Calculated properties

gaseous MnCp(CO)(OH2)⁺, sextet, cation of: aqua(carbonyl)(cyclopentadienyl)manganese | ωB97X-D3(BJ) | Hirshfeld spin population on the carbonyl ligand 0.09 | Hirshfeld spin population on the aqua ligand 0.07